substitutional C at the Si site near the interface between SiO2 and the polar faces of 4H-SiC, 0.8 Å into the 4H-SiC from interface 1, the Si face, (0001), of 4H-SiC against SiO2 by r2SCAN (remark: one site in one model; the same calculation in HSE06 missed its lab check) => thermodynamic charge-state transition energy (0/-2) measured from the valence band top of 4H-SiC 2.49 eV